When MnTiO3 (R3c) (at 4 GPa) is calculated with DFT (r2SCAN) (remark: doubtful), the me* is 2.39 m_0. We ran PET-OMAD-S (machine-learned potential) on a sheet of W3S4Se2 (ε = +3% along the shortest lattice translation, zero transverse strain) and found that its E_strain is 11.21 meV per atom and its uniaxial stress (tension positive) is 3.952 N/m. When Hf4Zr2NbN7 (C2/m) (+3% uniaxial strain along [001]) is calculated with DFT (PBE), the maximum first-shell bond length around zirconium is 2.366 Å and the average transverse strain is -0.902 %. We ran SevenNet-0+D3(BJ) (machine-learned potential) on VOCl (Pmmn) (under biaxial strain of +2.25% in the (001) plane) and found that its softest optical mode frequency at q = 0 (negative if unstable) is 60.80 cm^-1. We ran PBE+U on Ni2B2O5 (P-1) and found that its magnetic moment is 0.22 μB per atom. When defect chalcopyrite ZnGa2Se4 (under biaxial strain of +1% in the (001) plane) is calculated with DFT (PBEsol), the a is 5.560 Å, the c lattice constant is 10.76 Å, the volumetric mass density is 5.199 g/cc, the average nearest-neighbor distance ⟨dNN⟩ is 2.430 Å, the shortest Se–neighbor distance in the first coordination shell is 2.425 Å and the maximum first-shell bond length around selenium is 2.461 Å. As measured, unstrained ZnGa2Se4 (defect chalcopyrite, I-4) has a = 5.496, c = 10.99 Å (298 K, structure uncertain) and a density of 5.21 g/cm³ (structure uncertain). We ran GLLB-SC on a sheet of BiSbSeTe2 and found that its me* is 0.11 m_0. We ran MACE-MPA-0 (machine-learned potential) on Rb2Ca2AsSb (P4mm) (under biaxial strain of +0.5% in the (001) plane) (remark: without LO-TO splitting) and found that its highest-frequency Γ mode without LO–TO splitting is 187 cm^-1. We ran DFT-LDA on Mo3WS8 (Imm2) and found that its hole conductivity effective mass (directional harmonic mean) is 0.658 m_0. We ran DFT (PBE) on ZnHfTa2O8 (P2) and found that its calculated smallest valence-to-conduction band gap at the same k-point is 3.857 eV. We ran PBE+D3(BJ) on In2Ga6Se5S3 (P3m1) (under biaxial strain of -1.5% in the (0001) plane) and found that its E_strain is 4.192 meV per atom and its average in-plane normal stress (+ tensile, − compressive) is -1.742 GPa. We ran PBE+D3(BJ) on SrCaPI (Pmm2) (at 1.5 GPa) and found that its volume is 39.1 Å3/atom. When Ca2Mg2Fe9O17 (P1) is calculated with PBE+U, the ΔHf is -2.08 eV atom⁻¹. When Cs4NBr (P-43m) is calculated with revPBE (remark: without LO-TO splitting), the highest-frequency Γ mode without LO–TO splitting is 226 cm^-1. We ran DFT (PBEsol) on Ga2O3 (R-3c) (keeping the Fe2O3 lattice) and found that its average nearest-neighbor distance ⟨dNN⟩ is 1.834 Å and its average distance from the Ga site to its 6 nearest neighbors is 1.906 Å. We ran DFT (PBE) on Sr4AuInN2 (Amm2) (+3.6% uniaxial strain along [100]) and found that its volume is 25.8 Å3/atom.